Compound  Case  Functional  Remark  Result
Ta at the Σ9 (111)/(-1-15)[1-10] asymmetric tilt grain boundary in fcc Cu  one solute atom per 1.00 nm²  RPBE  only its sign in r2SCAN was checked against measurements  ΔW$_{sep}$ per solute atom (Rice-Wang), as-cleaved solute site, negative for embrittlement 0.94 eV
Ti substituting for Mo at the tetragonal MoSi$_{2}$(110)/N-terminated TiN(111) coincidence interface  one solute atom per 0.71 nm², matched at 4:9 surface cells, rotated by 0.1°, TiN strained by 0.9% and 0.6%  r2SCAN  this method missed its lab check; an idealized interface, with no sites tried inside the TiN; a lower, rearranged form isn't counted; the fracture surfaces are metastable  Rice-Wang change in cleavage work per impurity atom (negative when embrittling), impurity left on the MoSi$_{2}$ side of the cleaved interface 0.97 eV; segregation-induced change in W$_{sep}$ per unit area (solute staying on the MoSi$_{2}$ fracture surface) 0.22 J/m²
Ru substituting for Si at the Σ9 (221)[1$\bar{1}$0] symmetric tilt grain boundary in fluorite CoSi$_{2}$  one solute atom per 1.27 nm²  r2SCAN  not checked against measurements  ΔW$_{sep}$ per solute atom (Rice-Wang), solute at the most stable site of either fracture surface, negative for embrittlement 0.29 eV; W$_{sep}$(segregated) − W$_{sep}$(clean), solute at the lowest-energy site on either fracture surface 0.04 J/m²; energy to transfer the solute from a substitutional site in bulk CoSi$_{2}$ to its most stable site on either fracture surface -0.92 eV
Al on the Co site at the CSL interface between Si-terminated CoSi$_{2}$(111) and Si-terminated 3C-SiC(111)  one solute atom per 1.10 nm², matched at 9:13 surface cells, rotated by 13.9°, SiC strained by 1.5% and 1.5%  PBEsol  the same calculation in r2SCAN missed its lab check; an idealized interface, with no sites tried inside the SiC  Rice-Wang change in cleavage work per impurity atom (negative when embrittling), impurity left on the CoSi$_{2}$ side of the cleaved interface -0.97 eV
Cr at the coincidence interface of Cu(111) with Ru(0001)  one solute atom per 0.72 nm², matched at 13:12 surface cells, rotated by 16.1°, Ru strained by -2.7% and -2.7%  RPBE  the same calculation in r2SCAN missed its lab check; an idealized interface, with no sites tried inside the Ru; the conductor would break within itself first  change in ideal work of separation per segregant atom, Rice-Wang thermodynamic model, segregant on the Ru fracture surface (negative if embrittling) 0.51 eV
C solute atom at the [001] symmetric tilt Σ5 (210) grain boundary in face-centred cubic Au  one solute atom per 0.76 nm²  r2SCAN  only its sign was checked against measurements  ΔW$_{sep}$ per solute atom (Rice-Wang), solute at the most stable site of either fracture surface, negative for embrittlement -0.40 eV; W$_{sep}$(segregated) − W$_{sep}$(clean), solute at the lowest-energy site on either fracture surface -0.08 J/m²
Ni-site Al at the NiSi$_{2}$(111)–TiN(111) coincidence interface with Si and N terminations, respectively  one solute atom per 0.88 nm², matched at 7:12 surface cells, rotated by 10.9°, TiN strained by -2.8% and -2.8%  PBEsol  the same calculation in r2SCAN missed its lab check; an idealized interface, with no sites tried inside the TiN; the conductor would break within itself first; the fracture surfaces are metastable  Rice-Wang change in cleavage work per impurity atom (negative when embrittling), impurity left on the TiN side of the cleaved interface -1.08 eV
Br in bcc Mo at the Σ = 3 symmetric tilt boundary, GB plane (112), rotation axis [1$\bar{1}$0]  one solute atom per 0.73 nm²  PBEsol  only its sign in r2SCAN was checked against measurements  ΔW$_{sep}$ per solute atom (Rice-Wang), as-cleaved solute site, negative for embrittlement -4.42 eV
Sb at the coincidence interface of Cu(111) with N-terminated TiN(111)  one solute atom per 0.66 nm², matched at 4:3 surface cells, rotated by 30°, TiN strained by -2.4% and -2.4%  RPBE  the same calculation in r2SCAN missed its lab check; an idealized interface, with no sites tried inside the TiN  change in ideal work of separation per segregant atom, Rice-Wang thermodynamic model, segregant on the Cu fracture surface (negative if embrittling) -1.59 eV
ruthenium substituted on an Si site at the coincidence interface of tetragonal MoSi$_{2}$(110) with Si-terminated 3C-polytype SiC(111)  one solute atom per 0.71 nm², matched at 4:9 surface cells, rotated by 0.1°, SiC strained by -2% and -2.3%  PBEsol  the same calculation in r2SCAN missed its lab check; an idealized interface, with no sites tried inside the SiC  Rice-Wang change in cleavage work per impurity atom (negative when embrittling), impurity left on the MoSi$_{2}$ side of the cleaved interface -0.13 eV
Mn at the Cu(111)/α-quartz SiO$_{2}$(0001) coincidence interface with O-terminated SiO$_{2}$  one solute atom per 0.66 nm², matched at 4:1 surface cells, rotated by 0°, SiO2 strained by 2.8% and 2.8%  RPBE  the same calculation in r2SCAN missed its lab check; an idealized interface, with no sites tried inside the SiO2; the fracture surfaces are metastable; may depend strongly on the coverage; the conductor would break within itself first; the bare oxygen-rich face may have a lower form  change in ideal work of separation per segregant atom, Rice-Wang thermodynamic model, segregant on the Cu fracture surface (negative if embrittling) 0.84 eV
Co impurity at the coincidence-matched Ir(111)/bilayer-graphene heterointerface  one solute atom per 0.83 nm², matched at 13:16 surface cells, rotated by 13.9°, graphene strained by -0.5% and -0.5%  RPBE+D4  the same calculation in r2SCAN missed its lab check; an idealized interface, with no sites tried inside the graphene  strengthening/embrittling energy per solute atom in the Rice-Wang model (solute on the cleaved graphene face, embrittling when negative) 4.65 eV
Mo_W substitutional defect at the (103) symmetric [010]-tilt grain boundary in C11b WSi$_{2}$  one solute atom per 1.00 nm²  RPBE  not checked against measurements  ΔW$_{sep}$ per solute atom (Rice-Wang), solute at the most stable site of either fracture surface, negative for embrittlement -0.18 eV
Ti in place of Al at the Al$_{3}$Sc(111)/AlN(000$\bar{1}$) (wurtzite, N-terminated) coincidence interface  one solute atom per 1.16 nm², matched at 4:13 surface cells, rotated by 13.9°, AlN strained by 3.2% and 3.2%  r2SCAN  this method missed its lab check; an idealized interface, with no sites tried inside the AlN; the conductor would break within itself first; the fracture surfaces are metastable  Rice-Wang change in cleavage work per impurity atom (negative when embrittling), impurity left on the Al$_{3}$Sc side of the cleaved interface 0.57 eV; segregation-induced change in W$_{sep}$ per unit area (solute staying on the Al$_{3}$Sc fracture surface) 0.08 J/m²
Ti at the Ir(111)/N-terminated wurtzite AlN(000$\bar{1}$) coincidence interface  one solute atom per 0.77 nm², matched at 4:3 surface cells, rotated by 30°, AlN strained by 1% and 1%  PBEsol  the same calculation in r2SCAN missed its lab check; an idealized interface, with no sites tried inside the AlN; the fracture surfaces are metastable; includes a transfer of charge that parted faces wouldn't have  Rice-Wang change in cleavage work per impurity atom (negative when embrittling), impurity left on the AlN side of the cleaved interface -2.71 eV
Zr at the Σ3 (112)[1-10] symmetric tilt grain boundary in fcc Al  one solute atom per 0.78 nm²  r2SCAN  only its sign was checked against measurements; may depend on the cell's size  ΔW$_{sep}$ per solute atom (Rice-Wang), as-cleaved solute site, negative for embrittlement 0.89 eV; segregation-induced change in ideal work of fracture per unit area, solute staying at its as-cleaved site 0.18 J/m²
Cu occupying an Al site at the coincidence-site-lattice Σ7 (321)[$\bar{1}$11] symmetric tilt boundary in CsCl-type NiAl  one solute atom per 0.92 nm²  PBEsol  not checked against measurements  ΔW$_{sep}$ per solute atom (Rice-Wang), solute at the most stable site of either fracture surface, negative for embrittlement 0.44 eV
RhAl (CsCl prototype), Σ5 (310)[001] symmetric tilt GB, Ge on Al site  one solute atom per 0.84 nm²  r2SCAN  not checked against measurements  ΔW$_{sep}$ per solute atom (Rice-Wang), solute at the most stable site of either fracture surface, negative for embrittlement -0.96 eV; W$_{sep}$(segregated) − W$_{sep}$(clean), solute at the lowest-energy site on either fracture surface -0.18 J/m²; energy to transfer the solute from a substitutional site in bulk RhAl to its most stable site on either fracture surface -1.70 eV
F segregated to the coincidence interface between Ru(0001) and TiN(001)  one solute atom per 1.01 nm², matched at 16:11 surface cells, rotated by 4.3°, TiN strained by 3.1% and -0.2%  PBEsol  the same calculation in r2SCAN missed its lab check; an idealized interface, with no sites tried inside the TiN  Rice-Wang change in cleavage work per impurity atom (negative when embrittling), impurity left on the TiN side of the cleaved interface -2.76 eV
O substituting for N at the Σ7 (21-30) twin boundary in WC-type TaN  one solute atom per 0.90 nm²  RPBE  not checked against measurements; the cut leaves faces that lie above the crystal's plain ones  ΔW$_{sep}$ per solute atom (Rice-Wang), as-cleaved solute site, negative for embrittlement 0.35 eV
Si impurity at the bcc-W Σ13(431)[$\bar{1}$11] STGB  one solute atom per 1.02 nm²  RPBE  only its sign in r2SCAN was checked against measurements  ΔW$_{sep}$ per solute atom (Rice-Wang), solute at the most stable site of either fracture surface, negative for embrittlement -0.97 eV
Ni occupying a Sc site at the coincidence-site-lattice Σ3 (112)[1$\bar{1}$0] symmetric tilt boundary in L1_2 Al$_{3}$Sc  one solute atom per 1.64 nm²  PBEsol  not checked against measurements; the cut leaves faces that lie above the crystal's plain ones  ΔW$_{sep}$ per solute atom (Rice-Wang), as-cleaved solute site, negative for embrittlement -0.39 eV
tin substituted for aluminum at the (112)[1$\bar{1}$0] symmetrical tilt grain boundary in theta-CuAl$_{2}$  one solute atom per 0.83 nm²  PBEsol  not checked against measurements; the fracture surfaces are metastable  ΔW$_{sep}$ per solute atom (Rice-Wang), as-cleaved solute site, negative for embrittlement -0.54 eV
Cu substituting for Ru at the Σ5 (210)[001] symmetric tilt grain boundary in CsCl-type RuAl  one solute atom per 1.19 nm²  RPBE  not checked against measurements  ΔW$_{sep}$ per solute atom (Rice-Wang), solute at the most stable site of either fracture surface, negative for embrittlement -0.49 eV